First-principles data

PBE+rVV10L gives a sheet of In5GaSe6 (+1% biaxial strain in its plane) (remark: doubtful) a conduction band minimum below the vacuum level of 4.37 eV. r²SCAN predicts that a two-dimensional crystal of CeOS (remark: doubtful: the smearing may have much effect on the result) has a conduction band minimum below the vacuum level of 6.25 eV.